Simulation summary

Ti2W3Mo5Re4 in P4/mmm / DFT (PBEsol) / shear modulus 136 GPa / Young's modulus E 354 GPa